DFT results

Q: What does HSE give for SrPbHf2S5O (Imm2) (remark: doubtful: it includes the strain energy of another functional's geometry)?
A: The E$_{mix}$ (ref. SrPbHf$_{2}$O$_{6}$ and SrPbHf$_{2}$S$_{6}$, both Imm2) is 41.96 meV/atom.